Calculated properties

pristine p(2×2)-reconstructed Si(100) with buckled dimers, surface Si atom (bonded to 3 Si, and to O of the adsorbate; 0.3 Å below the adsorbate-free surface's top heavy atom) beside intact adsorbed AlMe2(OiPr), adsorbed at a surface density of 0.85 × 10¹⁴ per cm²
functional: PBEsol ΔSCF on r2SCAN+rVV10 geometries
remark: its lab check passed, but had no case like this; at best metastable, as a reacted form is lower
Si 2p3/2 core-level binding energy (CLBE, from the surface's pre-adsorption vacuum level, aligned to one measured peak): 105.14 eV
Si 2p3/2 relative binding energy (substrate line set to zero): 0.80 eV